First-principles data

compound & space group & system & method & B–Be distance (6th nearest Be atom) [Å] & spring constant along the line from boron to the 6th closest beryllium atom [eV/Å²] \\
\hline
wurtzite beryllium oxide & P6₃mc & B incorporated on the O sublattice (BO), charge -3 & HSE06 & 1.97 & 1.3 \\